Simulation summary

| Formula | Case | Theory | Remark | log10 of the net turnover frequency in s⁻¹ at 150 °C, neglecting competing reactions | log10 of the net turnover frequency in s⁻¹ at 250 °C, neglecting competing reactions | log10 of the net turnover frequency in s⁻¹ at 350 °C, neglecting competing reactions |
|---|---|---|---|---|---|---|
| amorphous SiO2 with 4.1 OH per nm² | reaction O-H* + Ru(tmm)(CO)3 → O-Ru(CO)3(tmm·H)* (Ru(tmm)(CO)3 = tricarbonyl(trimethylenemethane)ruthenium) at a full inhibitor layer of methanesulfonic acid (bound by MeSO3H + OH* → CH3SO3* + H2O; 3.4 per nm²), less one molecule per cell,, 1.45 nm² cell, gas at 10 Pa | transition-state theory on ωB97M-V//r²SCAN+rVV10 | not checked against measurements; from a constrained structure, not a true saddle; one patch of a glass that a learned potential made; the product can fall back, so it assumes a further step that takes 1 s; the slab has a lower form; with estimated vibrations | -12.2 | -12.6 | -12.9 |